Simulation summary

When the reaction Si2Cl6* → SiCl2SiCl3* + Cl* on Ni/Si-terminated NiSi(111) precovered with 1.9 acac per nm² (1.54 nm² cell, acac: acetylacetonate) is calculated with rev-vdW-DF2 (remark: this method missed its lab check on clean surfaces' barriers; the clean surface's cell may differ in width), the transition-state energy relative to that on the clean surface, both referenced to the gas phase is 0.34 eV.
We ran optB88-vdW//rev-vdW-DF2 on RhF6* dissociation to RhF5* + F* on B/Rh(111) with 23.8 B atoms/nm² (lateral cell area: 1.01 nm²) (remark: the same calculation in rev-vdW-DF2 missed its lab check on clean surfaces' barriers; the layer has a lower arrangement that the search missed; the surface itself rearranges; counts from the reactant's rearranged layer; it binds differently on the clean surface) and found that its transition-state energy relative to that on the clean surface, both referenced to the gas phase is -3.40 eV.
We ran optB88-vdW//rev-vdW-DF2 on the reaction Ru(C2H5)Cp(CO)2* → Ru(C2H5)(CO)2* + (Cp)* on Ru(0001) precovered with 5.0 O per nm² (lateral cell area: 1.59 nm²) (remark: the same calculation in rev-vdW-DF2 missed its lab check on clean surfaces' barriers; the barrier may be too high, as the path starts above the reactants' lowest state; DFT didn't follow the whole path; the clean surface's value is doubtful) and found that its transition-state energy relative to that on the clean surface, both referenced to the gas phase is 1.09 eV.
When the surface step N2H4* + I* → NH2NH* + HI* on an Mo(321) slab carrying 5.4 preadsorbed I atoms per nm² (lateral cell area: 1.11 nm²) is calculated with optB88-vdW//rev-vdW-DF2 (remark: the same calculation in rev-vdW-DF2 missed its lab check on clean surfaces' barriers; the layer rearranges into a higher form than its reference, and a lower one may exist; it binds differently on the clean surface), the transition-state energy relative to that on the clean surface, both referenced to the gas phase is 1.55 eV.
When the reaction Ir(MeCp)(chd)* → Ir(chd)* + (MeCp)* on Ir(111) precovered with 5.6 CO per nm² (1.61 nm² cell, chd: 1,3-cyclohexadiene) is calculated with RPBE//rev-vdW-DF2 (remark: the clean surface's value is doubtful; DFT didn't follow the whole path; it binds differently on the clean surface; the clean surface's cell may differ in width), the transition-state energy relative to that on the clean surface, both referenced to the gas phase is 0.85 eV.
We ran rev-vdW-DF2 on the reaction Co(CH2CHCH2)(CO)3* → Co(CH2CHCH)(CO)3* + H* on Si-terminated CoSi2(111) precovered with 6.1 CH2CHCH2 per nm² (1.49 nm² cell) (remark: this method missed its lab check on clean surfaces' barriers; the surface itself rearranges; it binds differently on the clean surface) and found that its transition-state energy relative to that on the clean surface, both referenced to the gas phase is 2.41 eV.
We ran optB88-vdW//rev-vdW-DF2 on the surface reaction AlH(CH3)2(a) → AlH(CH3)(a) + CH3(a) on Al-terminated Al3Ti(110) with Br preadsorbed at 8.6 atoms nm⁻² (lateral cell area: 1.4 nm²) (remark: the same calculation in rev-vdW-DF2 missed its lab check on clean surfaces' barriers; the layer has a lower arrangement that the search missed; the barrier may be far too high, as the path may not begin at the reactant's lowest pose; the surface itself rearranges; counts from the reactant's rearranged layer; may include a further rebuilding of the surface; only an estimate, as no saddle converged; it binds differently on the clean surface; the clean surface's value is doubtful) and found that its transition-state energy relative to that on the clean surface, both referenced to the gas phase is 1.87 eV.
When SiH2Cl2* dissociation to SiH2Cl* + Cl* on the (10-12) face of Si-terminated NbSi2 carrying 7.8 CH3 per nm² (lateral cell area: 1.53 nm²) is calculated with optB88-vdW//rev-vdW-DF2 (remark: the same calculation in rev-vdW-DF2 missed its lab check on clean surfaces' barriers; the surface itself rearranges; the layer rearranges into a higher form than its reference, and a lower one may exist; may include a further rebuilding of the surface; it binds differently on the clean surface), the transition-state energy relative to that on the clean surface, both referenced to the gas phase is 1.24 eV.
We ran rev-vdW-DF2 on the reaction SiH4* → SiH3* + H* on Si-terminated MnP-type RhSi(011) (axes b < a < c) precovered with 4.4 CH2CHCH2 per nm² (1.58 nm² cell) (remark: this method missed its lab check on clean surfaces' barriers; the saddle has no imaginary mode on a rigid slab; the saddle is mainly another motion than the bond's breaking; it binds differently on the clean surface) and found that its transition-state energy relative to that on the clean surface, both referenced to the gas phase is 0.86 eV.
We ran RPBE//rev-vdW-DF2 on the surface step MoF5* + H* → MoF4* + HF* on the Si-terminated Mo3Si(110) surface carrying 14.8 preadsorbed H per nm² (lateral cell area: 1.35 nm²) (remark: the layer rearranges into a higher form than its reference, and a lower one may exist; only an estimate, as no saddle converged) and found that its transition-state energy relative to that on the clean surface, both referenced to the gas phase is 0.98 eV.
When the reaction NiCp(NO)* → Ni(cyclo[CCHCHCHCH])(NO)* + H* on Al/Ni-terminated NiAl(110) precovered with 3.0 (Cp) per nm² (lateral cell area: 1.64 nm²) is calculated with rev-vdW-DF2 (remark: this method missed its lab check on clean surfaces' barriers; the clean surface's cell may differ in width), the transition-state energy relative to that on the clean surface, both referenced to the gas phase is 0.82 eV.
When the cleavage of SiH3Cl* into SiH3* and Cl* on the (100) face of Co/Si-terminated CoSi predosed with 0.6 iPr-dad per square nanometre (1.56 nm² cell, iPr-dad: 1,4-diisopropyl-1,4-diazabutadiene) is calculated with RPBE//rev-vdW-DF2 (remark: the clean surface's value is doubtful; the clean surface's cell may differ in width), the transition-state energy relative to that on the clean surface, both referenced to the gas phase is 0.08 eV.
When the reaction Al(CH3)2Cl* → Al(CH3)Cl* + CH3* on Al-terminated RuAl(100) precovered with 1.9 dmbd per nm² (1.61 nm² cell, dmbd: 2,3-dimethylbutadiene) is calculated with RPBE//rev-vdW-DF2 (remark: the clean surface's cell may differ in width), the transition-state energy relative to that on the clean surface, both referenced to the gas phase is 0.87 eV.
We ran r²SCAN+rVV10//rev-vdW-DF2 on the reaction Ni(CH2CHCH2)(Cp)* → Ni(CH2CCH2)(Cp)* + H* on Si-terminated NiSi2(111) precovered with 15.6 Ni per nm² (lateral cell area: 1.15 nm²) (remark: the same calculation in rev-vdW-DF2 missed its lab check on clean surfaces' barriers; it binds differently on the clean surface; the clean surface's value is doubtful) and found that its transition-state energy relative to that on the clean surface, both referenced to the gas phase is -0.83 eV.